Computed values

compound & space group & theory & remark & theoretical energy gap [eV] \\
\hline
La2MgIr4Ge3 & P-4m2, tetragonal & r²SCAN & - & 0.00 \\
Fe2AsTe3 & Pm, monoclinic & HSE06 & - & 0.00 \\
K4CeTb3S8 & R-3m, rhombohedral & r2SCAN+rVV10 & 4f levels left out & 0.66 \\
CaCo2 & Fd-3m, cubic & r²SCAN & - & 0.00 \\
Tl2PdCl4 & P4/mmm & HSE06 & - & 1.86 \\
Cs9Fe2O8 & C2/c, monoclinic & HSE06 & - & 0.00 \\
C12H12CuN2O6S & C2/c, monoclinic & HSE06 & - & 3.54 \\
NaAgGaF6 & P42nm & HSE06 & - & 2.48 \\
K3Sm2ErSe6 & C2/m, monoclinic & r2SCAN+rVV10 & 4f levels left out & 2.20 \\
ordered Ba0.5Ca0.5ZrO3 & Cmmm, orthorhombic & HSE06 & - & 4.66 \\
WCrRhIr & Pmmm & r²SCAN & - & 0.00 \\
CaZn2Bi2 & P-3m1, trigonal & HSE06 & - & 0.00 \\